First-principles data

MoAl2B2 (Imm2) by PBEsol → volume per atom 12.4 Å3/atom
LiScAs2O7 (C2), +2.4% uniaxial strain along [100] by PET-OMAD-S (machine-learned potential) → volume per atom 12.8 Å3/atom
ZnHg3S3Te (Pmm2) by MACE-MPA-0 (machine-learned potential) → lowest ω_opt(Γ) (< 0 if imaginary) -140.1 cm-1
InSc2BN4 (Cm) by LDA → computed Eg^dir 0.996 eV
Lu2CoIn3 (P63/mmc), no spin by LDA (remark: doubtful: it includes the strain energy of another functional's geometry) → E − E(FM start) -0.32 meV per Co atom
gray tin (elemental tin) by LDA → N(E) within ~0.2 eV of EF 0.079 states/eV per atom
GeSi2O6 (C2), +1% biaxial strain in the (001) plane, other dimensions held by r²SCAN → average electron effective mass 0.52 m₀
B3PAsSb (P3m1) by LDA → Debye temperature derived from elastic moduli 649.5 K
fluorite MgF2 (Fm-3m), -2% uniaxial strain along [110] by PBE0@PBE → computed energy band gap 9.17 eV [experiment: unstrained MgF2 (P42/mnm): optical gap 11.8 eV (single crystal)]
LiNbO3-type magnesium metasilicate, -1.5% uniaxial strain along [0001] by PBE → a 4.890 angstrom, cell length c 12.38 angstrom, mass density 3.901 g cm⁻³, mean nearest-neighbour distance 1.820 angstrom, minimum distance from Mg to its nearest neighbors 2.014 angstrom, maximum first-shell Mg–neighbour separation r_max 2.149 angstrom [experiment: unstrained MgSiO3 (enstatite, Pbca): density 3.19 g/cm³ (initial density before shock)]
HfZrNbN3 (I4mm), -2% biaxial strain in the (110) plane by r²SCAN → ε⊥ (normal to the (110) plane) 0.855 %
BaCaTi2O6 (P4/mmm), +6.75% shear strain between [110] and [001] by rev-vdW-DF2 → hole effective mass (harmonic mean over directions) 1.146 m₀